| Compound | Symmetry | Functional | Result |
|---|---|---|---|
| MoPtTaTi | I4/mmm, #139 | DFT (LDA) | density of states within about 0.4 eV of the Fermi level 0.745 states/eV per atom |
| RuTi3 | Cmcm, #63 | DFT-PBEsol | elastic Debye temperature 401.5 K |